## Ag2Al3 (space group I4/mmm), on the lattice of Ru2Al3
rSCAN results
DOS near EF (about ±0.2 eV): 0.380 states/eV per atom

## cubic barium magnesium lead oxide (Ba6MgPbO2) (space group Fm-3m)
PET-MAD-S 1.6 (machine-learned potential) results
cell volume per atom: 33.5 Å³/atom

## C24H18N6 (space group P-1), -1.2% biaxial strain in the (010) plane
SCC-DFTB+LJ (tight binding) results
calculated bandgap energy: 0.33 eV

## Sc3Fe2Co6Ni (space group R-3m)
DFT (PBEsol) results
formation energy from the elements: -0.26 eV per atom

## trigonal hafnium zirconium niobium sulfide (Hf2ZrNbS8) (space group P3m1), ε_[1-100] = +0.8%, uniaxial
HSE06+D3(BJ) results
remark: doubtful: the run may have ended in a false, metastable or unconverged electronic or spin state
DOS near EF (about ±0.4 eV): 0.146 states/eV per atom

## In3Al3P5Sb (space group P3m1)
LAK results
strong-absorption onset (α = 10 μm⁻¹): 2.982 eV
reflectance R at λ = 589 nm: 27.86 %
589 nm refractive index: 3.234
imaginary refractive index (589 nm): 0.078
193 nm refractive index: 1.585
imaginary refractive index (193 nm): 2.681

## Mg6Pd8SbAs (space group P2/m), +1% biaxial strain in the (001) plane
r2SCAN meta-GGA results
DOS near EF (about ±0.4 eV): 0.320 states/eV per atom
ΔE vs. the undeformed cell: 2.099 meV per atom
⟨σ∥⟩ (tension positive): 2.083 GPa

## trigonal intermetallic Hf2Mn4Al3 (space group P-3m1), FM state
r2SCAN meta-GGA results
total magnetic moment per atom: 0.33 μB/atom

## rhombohedral zinc hafnium oxide (ZnHfO3) (space group R3c)
DFT (PBEsol) results
C13: 128.5 GPa
C33: 258.4 GPa
C44: 79.72 GPa
Poisson's ratio (Hill): 0.315
longitudinal wave speed cL in a polycrystal: 5.875 km s⁻¹
aggregate shear-wave velocity VS: 3.052 km s⁻¹

## tetragonal intermetallic ScTiPd6 (space group P4/mmm), (001) biaxial strain, ε = -1%
r2SCAN meta-GGA results
cell volume per atom: 15.2 Å³/atom

## rhombohedral intermetallic Ag6Cu (space group R-3)
r2SCAN meta-GGA results
bulk modulus B0: 109 GPa

## orthorhombic cadmium strontium platinum oxide (CdSr2PtO5) (space group Immm)
SevenNet-0 (machine-learned potential) results
lowest optical phonon frequency at Γ (imaginary shown as negative): -216.1 cm⁻¹